Q: What does HISS give for the As_Al defect in NiAl2O4 (nickel(II) aluminate) (I4_1/amd) (1 out of 8)?
A: The total magnetization of the cell is 8 Bohr magnetons and the largest local magnetic moment (spin contribution) is 1.746 Bohr magnetons.

Task: estimate the r2SCAN meta-GGA result for the O_i^× defect in PbCuAsO4 (P-1) (28-atom supercell).
Answer: total magnetization of the cell 2 Bohr magnetons and largest local magnetic moment (spin contribution) 0.603 Bohr magnetons

Q: What does DFT (PBEsol) give for the Au_Mg defect in CdMgS2 (P-4m2) (1 out of 8)?
A: The total magnetization of the cell is 0.926 Bohr magnetons and the largest local magnetic moment (spin contribution) is 0.253 Bohr magnetons.

Q: What does r2SCAN meta-GGA give for the Rb_Ba defect (12-fold site) in Nb2SrBa3O9 (P-3m1) (1 out of 9)?
A: The total magnetization of the cell is 1 Bohr magnetons and the largest local magnetic moment (spin contribution) is 0.144 Bohr magnetons.

Q: What does r2SCAN meta-GGA give for a neutral Ir vacancy in TaIrCoAl (R3m) (32-atom cell)?
A: The total magnetization of the cell is 0.966 Bohr magnetons and the largest local magnetic moment (spin contribution) is 1.654 Bohr magnetons.

Task: estimate the LAK result for the V_B^× defect (site 1 of 2) in AlInB2N4 (Pm) (32-atom supercell).
Answer: total magnetization of the cell 3.001 Bohr magnetons and largest local magnetic moment (spin contribution) 0.553 Bohr magnetons

Task: estimate the r2SCAN+D3(BJ) result for the v_Hf^× defect (site 2 of 2) in VZrHf2Se8 (P2/m) (24-atom supercell) (remark: doubtful: the run may have ended in a false, metastable or unconverged electronic or spin state).
Answer: total magnetization of the cell 2.245 Bohr magnetons

Task: estimate the r2SCAN meta-GGA result for Br substituting for S in RbAuZnS2 (C2/m) (1 in 12).
Answer: total magnetization of the cell 1 Bohr magnetons and largest local magnetic moment (spin contribution) 0.192 Bohr magnetons

Q: What does GAM give for the Na_Ba defect in InOsBa2O6 (Fm-3m) (1 out of 6) (remark: not the ground state)?
A: The total magnetization of the cell is 7.999 Bohr magnetons and the largest local magnetic moment (spin contribution) is 1.866 Bohr magnetons.

Task: estimate the rVV10 result for Cu substituting for Sb (5-fold site) in stibnite Sb2S3 (Pnma) (1 in 16).
Answer: total magnetization of the cell 2 Bohr magnetons and largest local magnetic moment (spin contribution) 0.475 Bohr magnetons

Task: estimate the optB86b-vdW result for a neutral I interstitial in KNa2AcI6 (R3) (30-atom cell).
Answer: total magnetization of the cell 1 Bohr magnetons and largest local magnetic moment (spin contribution) 0.282 Bohr magnetons

Task: estimate the DFT (PBEsol) result for the Co_Cu defect in AlCu2Ti3 (P4/mmm) (1 out of 8) (remark: doubtful).
Answer: total magnetization of the cell 0.655 Bohr magnetons

Task: estimate the r2SCAN+D3(BJ) result for the V_Sr^× defect in BiSrAsO5 (P-1) (32-atom supercell).
Answer: total magnetization of the cell 0.000 Bohr magnetons and largest local magnetic moment (spin contribution) 0.265 Bohr magnetons

Task: estimate the DFT (PBEsol) result for the O_Cl defect in K4HClBr2 (P2/m) (1 out of 4).
Answer: total magnetization of the cell 1 Bohr magnetons

Task: estimate the HSE06 hybrid DFT result for the Gd_Y defect in GdFeO3-type TiYO3 (1 out of 8).
Answer: total magnetization of the cell 15 Bohr magnetons and largest local magnetic moment (spin contribution) 6.948 Bohr magnetons

Q: What does r2SCAN+D3(BJ) give for the Ta_W defect in CuWO4 (cupric tungstate) (P2_1/c) (1 out of 4) (remark: not the ground state)?
A: The total magnetization of the cell is 4.996 Bohr magnetons and the largest local magnetic moment (spin contribution) is 0.943 Bohr magnetons.

Task: estimate the optB88-vdW result for Re substituting for Mg in MgSiO3 post-perovskite (Cmcm) (25% Re).
Answer: total magnetization of the cell 0.999 Bohr magnetons and largest local magnetic moment (spin contribution) 0.786 Bohr magnetons

Task: estimate the HSE06 hybrid DFT result for the Mn_Sn defect in SnFe3 (P6_3/mmc) (1 out of 6) (remark: doubtful: the cells may differ in a second way, such as a distortion that only some of them made, so their differences needn't come from the stated change).
Answer: total magnetization of the cell 57.09 Bohr magnetons and largest local magnetic moment (spin contribution) 4.147 Bohr magnetons

Task: estimate the r2SCAN meta-GGA result for the Co_Mg defect in magnesium metagermanate ilmenite (with 12.5% cobalt).
Answer: total magnetization of the cell 3 Bohr magnetons and largest local magnetic moment (spin contribution) 2.608 Bohr magnetons

Task: estimate the r2SCAN meta-GGA result for the Sb_S defect (site 2 of 3) in CuY3SiS7 (P6_3) (1 out of 14).
Answer: total magnetization of the cell 1 Bohr magnetons and largest local magnetic moment (spin contribution) 0.218 Bohr magnetons

Q: What does r2SCAN meta-GGA give for the V_Cs^× defect in CoLiCs2C6N6 (Fm-3m) (32-atom supercell)?
A: The total magnetization of the cell is 1 Bohr magnetons and the largest local magnetic moment (spin contribution) is 0.403 Bohr magnetons.

Task: estimate the r2SCAN+rVV10 result for the Si_O defect in AgNCO (Cmcm) (with 12.5% silicon).
Answer: total magnetization of the cell 2 Bohr magnetons and largest local magnetic moment (spin contribution) 0.167 Bohr magnetons

Q: What does WC give for Mn substituting for Sn in ZnSnSb2 (I-42d) (25% Mn) (remark: doubtful: the moment doesn't fit the electron count, so bands are partly filled on this k-mesh)?
A: The total magnetization of the cell is 3.625 Bohr magnetons and the largest local magnetic moment (spin contribution) is 3.755 Bohr magnetons.

Q: What does r2SCAN meta-GGA give for the Al_P^× defect (site 5 of 6) in AlIn6P6Sb (R3m) (42-atom supercell) (remark: doubtful: the moment doesn't fit the electron count, so bands are partly filled on this k-mesh)?
A: The total magnetization of the cell is 1.111 Bohr magnetons and the largest local magnetic moment (spin contribution) is 0.177 Bohr magnetons.

Task: estimate the r2SCAN meta-GGA result for the Ca_Zr defect in BaZrO3 (barium zirconium oxide) (I4/mcm) (with 25% calcium).
Answer: total magnetization of the cell 2 Bohr magnetons and largest local magnetic moment (spin contribution) 0.338 Bohr magnetons

Task: estimate the DFT-LDA result for the Ni_Zn defect (site 2 of 2) in Zn3MgO4 (C2/m) (with 8.33% nickel).
Answer: total magnetization of the cell 2.031 Bohr magnetons and largest local magnetic moment (spin contribution) 1.560 Bohr magnetons

Q: What does MVS give for Au substituting for Pt in CoPt3 (Pm-3m) (1 in 24) (remark: doubtful)?
A: The total magnetization of the cell is 30.06 Bohr magnetons.

Q: What does r2SCAN+rVV10 give for the V_Ni^× defect (site 3 of 3) in Ni3PtO6 (R3) (40-atom supercell)?
A: The total magnetization of the cell is 0.000 Bohr magnetons and the largest local magnetic moment (spin contribution) is 1.567 Bohr magnetons.

Q: What does r2SCAN meta-GGA give for Ir substituting for Si in 2H-SiC (P63mc) (6.25% Ir)?
A: The total magnetization of the cell is 1 Bohr magnetons and the largest local magnetic moment (spin contribution) is 0.282 Bohr magnetons.

Q: What does DFT (PBEsol) give for the S_O defect (site 1 of 3) in Mn3Cd2O8 (C2/m) (1 out of 16) (remark: not the ground state)?
A: The total magnetization of the cell is 18 Bohr magnetons and the largest local magnetic moment (spin contribution) is 2.593 Bohr magnetons.

Q: What does DFT (PBEsol) give for the Bi_Te defect in MoWS3Te (R3m) (1 out of 4) (remark: doubtful: the moment doesn't fit the electron count, so bands are partly filled on this k-mesh)?
A: The total magnetization of the cell is 0.601 Bohr magnetons and the largest local magnetic moment (spin contribution) is 0.109 Bohr magnetons.

Task: estimate the AM05 result for the Hf_Sr defect in SrAl4O7 (strontium dialuminate) (C2/c) (1 out of 4) (remark: doubtful: the moment doesn't fit the electron count, so bands are partly filled on this k-mesh).
Answer: total magnetization of the cell 0.889 Bohr magnetons and largest local magnetic moment (spin contribution) 0.604 Bohr magnetons